First-principles data

| formula | space group | method | result |
|---|---|---|---|
| YAg2In4 | P4/mmm | DFT-PBEsol | wavenumber of the lowest-lying optical phonon at the Brillouin zone centre (negative if imaginary) 56.94 cm⁻¹; phonon-limited in-plane resistivity ρ_ab at 300 K 18.27 μΩ·cm; phonon-limited resistivity along the c axis at 300 K 28.84 μΩ·cm; λ_e-ph 0.436; electron mean free path (EMFP) at 300 K 8.318 nm |
| MgZnCuInS4 | I-4 | DFT-r2SCAN | volume per atom 21 A^3/atom |